## Ba5Zn3Cd3 [P-6m2, no. 187]
HSEsol+SOC results
remark: doubtful: it includes the strain energy of another functional's geometry
ΔE_mix vs. P-6m2 Ba5Zn6 and P-6m2 Ba5Cd6: -5.449 meV per atom

## Ba5ZnCd5 [Amm2, no. 38]
HSE results
remark: doubtful: it includes the strain energy of another functional's geometry
ΔE_mix vs. P-6m2 Ba5Zn6 and P-6m2 Ba5Cd6: 2.411 meV per atom